According to GGA-PBEsol, InAl₅As₃Sb₃ [P3m1] has a lowest optical phonon frequency at Γ (imaginary shown as negative) of 31.98 cm^-1, an average κL at 300 K of 19.45 W/m·K, a κL (⊥ c, 300 K) of 22.88 W/m·K and a mean phonon thermal conductivity κph at 300 K, excluding phonon-isotope scattering of 19.64 W/m·K.
According to MACE-MPA-0 (machine-learned potential), SrNb₂Si₂C [P4/mmm] has a lowest optical phonon frequency at Γ (imaginary shown as negative) of 82.92 cm^-1.
At the HSE level, InAl₂Ga₄P₄Sb₃ [Cm] shows an average distance from Ga to its 4 nearest neighbors of 2.511 Å and an average distance from Al to its 4 nearest neighbors of 2.479 Å.
At the PET-OMat-S (machine-learned potential) level, PtAl4Si [R-3m] shows a lowest optical phonon frequency at Γ (imaginary shown as negative) of 93.67 cm^-1.
According to GAM, LuScIn₂ [P4/mmm] has a calculated band-gap energy of 0.00 eV.
According to r²SCAN, K₄ZnSb₂ [R3̄m] (+2% biaxial strain in the (10-10) plane) (remark: without LO-TO splitting) has a highest-frequency Γ mode without LO–TO splitting of 277 cm^-1.
At the r²SCAN level, MgMnNi4Au2N2 [I4/mmm] (remark: not the ground state) shows a D(E) averaged from about 0.2 eV below to about 0.2 eV above EF of 0.479 states/eV per atom, a spin polarization near the Fermi level of -3.62 % and a max. atomic spin moment ms of 3.228 μB.
At the GGA-PBEsol level, RuRh₂Ga₃ [P4/mmm] shows a calculated band-gap energy of 0.00 eV.